DFT results

Task: estimate the rev-vdW-DF2 result for TaWS3Te (P3m1, No. 156) (remark: doubtful).
Answer: DOS within ~0.4 eV of E_F 0.385 states/eV per atom

Task: estimate the HSE06@PBE result for a sheet of WSSe (P-3m1) (3 layers) (remark: doubtful).
Answer: valence band maximum below the vacuum level 5.38 eV

Task: estimate the PBEsol result for the (001) facet of rock-salt RbCl (Fm-3m, No. 225) (slab thickness = 16.3 Å).
Answer: valence band maximum below the vacuum level 6.05 eV

Task: estimate the r²SCAN result for Sn5SiGe6 (P31m, No. 157).
Answer: length of lattice vector a 7.352 Å and lattice parameter c 7.005 Å